Computed values

Formula & Symmetry & Functional & Remark & Result \\
\hline
tetragonal GaAuSe$_2$ & I$\bar{4}$2d & PBEsol & - & volume 24.2 Å³ per atom \\
cubic ordered AlSb$_{0.25}$As$_{0.75}$ & P$\bar{4}$3m & PBEsol & doubtful & static dielectric constant 12.3 \\
rhombohedral Ga$_3$GdO$_6$ & R3 & MACE-MPA-0 (machine-learned potential) & - & transverse speed of sound in a polycrystal 2.943 km/s; elastic Debye temperature 440.1 K \\
Mo2Ru4AgAl & R-3m & LDA & - & density of states within about 0.2 eV of the Fermi level 0.348 states/eV per atom \\